First-principles data

zinc beryllium oxide (Zn4BeO5) (I-4) by r²SCAN => computed minimum direct band gap 1.93 eV
BiTa7O19 (P-6c2) by HSE => computed minimum direct band gap 4.52 eV
lutetium bismuth oxide (LuBi3O6) (R3) by HSE => computed minimum direct band gap 3.43 eV
Bi2O3 (Pnma) by r²SCANh => computed minimum direct band gap 3.07 eV, computed E_g (with SOC) 2.78 eV, density 9.30 g/cm³, energy above the lowest-energy combination of other phases 56 meV/atom; vs measured: Bi2O3 (bismite, P21/c): density = 9 g/cm³; Bi2O3 (phase not stated): band gap = 2.8 eV (300 K, direct); Bi2O3 (β, tetragonal, P-421c): band gap = 2.58 eV